DFT results

1. ZrCl4 [P2/c], -0.75% (010) biaxial strain: PBE+D3(BJ) energy relative to the unstrained structure 0.424 meV atom⁻¹, average in-plane stress (tensile positive) -0.213 GPa
2. Fe3Co4PtPd4 [Pmm2], -2.25% biaxial strain in the (010) plane: EAM (force field) energy relative to the unstrained structure 7.578 meV atom⁻¹, average in-plane stress (tensile positive) -4.380 GPa
3. Zn6S5Se [P-4m2], uniaxial strain ∥ [110]: +1.5%: Stillinger-Weber (force field) energy relative to the unstrained structure 0.854 meV atom⁻¹, stress along the uniaxial loading direction (positive for tension) 0.900 GPa
4. Cr2Tl [I4/mmm], -1.5% (001) biaxial strain: PET-MAD-S 1.6 (machine-learned potential) energy relative to the unstrained structure 3.986 meV atom⁻¹, average in-plane stress (tensile positive) -2.462 GPa
5. TiNbO4 [I-4m2], uniaxial strain ∥ [100]: -0.75%: MACE-MPA-0 (machine-learned potential) energy relative to the unstrained structure 0.217 meV atom⁻¹, stress along the uniaxial loading direction (positive for tension) -0.689 GPa
6. HfCl4 [P2/c], uniaxially strained by -3% along [001], zero transverse strain: PBE+D3(BJ) energy relative to the unstrained structure 3.798 meV atom⁻¹, stress along the uniaxial loading direction (positive for tension) -1.337 GPa
7. CdHgS2 [P-4m2], -2.25% (001) biaxial strain: DFT-PBEsol energy relative to the unstrained structure 3.853 meV atom⁻¹, average in-plane stress (tensile positive) -1.068 GPa
8. Ge7Sn [P3m1], +3% (0001) biaxial strain: PET-OMAD-S (machine-learned potential) energy relative to the unstrained structure 16.33 meV atom⁻¹, average in-plane stress (tensile positive) 3.377 GPa
9. Zn5SSe3Te [Imm2], +1.6% (001) biaxial strain: PET-OMAD-S (machine-learned potential) energy relative to the unstrained structure 2.647 meV atom⁻¹, average in-plane stress (tensile positive) 1.155 GPa
10. RbAuC2N2 [R-3], +1.6% (0001) biaxial strain: revPBE energy relative to the unstrained structure 0.409 meV atom⁻¹, average in-plane stress (tensile positive) 0.132 GPa
11. HfO2 [Pca21], -3.6% biaxial strain in the (001) plane, other dimensions held: RPBE energy relative to the unstrained structure 49.65 meV atom⁻¹, average in-plane stress (tensile positive) -20.79 GPa
12. TaNbCo6 [P-6m2], uniaxial strain ∥ [1-100]: +2.4%: SevenNet-0 (machine-learned potential) energy relative to the unstrained structure 2.623 meV atom⁻¹, stress along the uniaxial loading direction (positive for tension) 2.888 GPa
13. BaCuCoAs2 [I-4m2], biaxially strained by -3% in the (001) plane, cell otherwise fixed: MACE-MPA-0 (machine-learned potential) energy relative to the unstrained structure 15.85 meV atom⁻¹, average in-plane stress (tensile positive) -4.429 GPa
14. InGaN2 [P3m1], -3% (11-20) biaxial strain: PET-OMAD-S (machine-learned potential) energy relative to the unstrained structure 20.42 meV atom⁻¹, average in-plane stress (tensile positive) -8.016 GPa
15. La2PtSi6 [Amm2], -0.8% (001) biaxial strain: PET-OMat-S (machine-learned potential) energy relative to the unstrained structure 1.328 meV atom⁻¹, average in-plane stress (tensile positive) -1.300 GPa
16. InGaAl2O6 [Cm], +0.75% (010) biaxial strain: DFT-PBEsol energy relative to the unstrained structure 1.124 meV atom⁻¹, average in-plane stress (tensile positive) 2.513 GPa
17. ScInGaN3 [Cm], +1.6% (100) biaxial strain: PET-OMAD-S (machine-learned potential) energy relative to the unstrained structure 5.189 meV atom⁻¹, average in-plane stress (tensile positive) 3.753 GPa
18. InGaO3 [R3c], -3% (11-20) biaxial strain: PET-MAD-S 1.6+D3(BJ) (machine-learned potential) energy relative to the unstrained structure 20.49 meV atom⁻¹, average in-plane stress (tensile positive) -10.57 GPa
19. BaPbZr2O6 [Pmm2], uniaxial strain ∥ [100]: -3.6%: DFT-PBE energy relative to the unstrained structure 12.75 meV atom⁻¹, stress along the uniaxial loading direction (positive for tension) -7.119 GPa
20. AgCuGa2Se4 [I-4], -1.5% uniaxial strain along [110]: DFT-PBEsol energy relative to the unstrained structure 1.126 meV atom⁻¹, stress along the uniaxial loading direction (positive for tension) -1.043 GPa
21. Sn3Si4Ge7 [R3m], biaxially strained by +1.6% in the (0001) plane, cell otherwise fixed: PET-MAD-S 1.6 (machine-learned potential) energy relative to the unstrained structure 5.804 meV atom⁻¹, average in-plane stress (tensile positive) 2.305 GPa
22. LiMnAsO4 [Pnma], uniaxial strain ∥ [001]: -0.5%: PET-OMat-S (machine-learned potential) (remark: not the ground state) energy relative to the unstrained structure 0.136 meV atom⁻¹, stress along the uniaxial loading direction (positive for tension) -0.696 GPa
23. Pb2LaNbO6 [Pmm2], uniaxial strain ∥ [001]: -1%: MACE-MPA-0 (machine-learned potential) energy relative to the unstrained structure 0.162 meV atom⁻¹, stress along the uniaxial loading direction (positive for tension) -0.286 GPa
24. CuPt-ordered In2PAs, +1% (0001) biaxial strain: DFT-PBE energy relative to the unstrained structure 1.979 meV atom⁻¹, average in-plane stress (tensile positive) 1.105 GPa